{"compound": "tetragonal ordered Sn0.2Si0.8C", "space_group": "I-4m2", "method": "r2SCAN", "mean electron effective mass [electron masses]": 0.30}
{"compound": "rhombohedral ordered Zr0.5Hf0.5C", "space_group": "R-3m", "method": "PET-OMAD-S (machine-learned potential)", "remark": "without LO-TO splitting", "highest zone-center phonon frequency [cm⁻¹]": 674}
{"compound": "rhombohedral SnMg2SiO6", "space_group": "R3", "method": "PBE+D3(BJ)", "shear modulus (Hill average) [GPa]": 95.69, "Young's modulus (Hill average) [GPa]": 240.5, "elastic constant C11 [GPa]": 346.4, "elastic constant C12 [GPa]": 133.0, "elastic constant C13 [GPa]": 73.55}
{"compound": "rhombohedral VGe2Sb", "space_group": "R3m", "method": "PET-OMAD-S (machine-learned potential)", "lowest optical phonon at the zone centre (negative if imaginary) [cm⁻¹]": 88.16}
{"compound": "orthorhombic NiPtFeMn", "space_group": "Pmmm", "system": "-1.5% axial strain in the [001] direction", "method": "PBEsol", "density of states within about 0.4 eV of the Fermi level [states/eV per atom]": 0.919, "largest spin moment on one atom [μB]": 3.095, "energy relative to the unstrained cell [meV/atom]": 1.868, "uniaxial stress, positive in tension [GPa]": -2.993}
{"compound": "orthorhombic Zn2Mn2N", "space_group": "Cmmm", "method": "LDA", "remark": "not the ground state", "net magnetic moment [μB per atom]": 0.59}
{"compound": "monoclinic AlGa2SbAs2", "space_group": "Cm", "system": "+1% (001) biaxial strain", "method": "HSE06@PBE", "calculated band gap [eV]": 1.19}
{"compound": "monoclinic CdMg2O3", "space_group": "C2/m", "system": "(100) in-plane biaxial strain of +1.5%, no out-of-plane cell relaxation", "method": "PBEsol", "mean distance to the nearest neighbour [Å]": 2.140, "shortest distance from Cd to its first shell of neighbours [Å]": 2.271, "longest distance from Cd to its first shell of neighbours [Å]": 2.364}
{"compound": "SnCdZn2O4", "space_group": "Pm", "method": "PBEsol", "formation energy [eV per atom]": -1.24}
{"compound": "hexagonal Co3Er5B", "space_group": "P6_3/mcm", "method": "PBE", "formation energy [eV per atom]": -0.03}
{"compound": "tetragonal ZrHfCa2O6", "space_group": "P4/mmm", "method": "HSE06@PBE", "calculated smallest direct gap [eV]": 5.761}
{"compound": "WTiSe2Te2", "space_group": "P-6m2", "method": "PBE+D3(BJ)", "formation energy [eV per atom]": -0.54}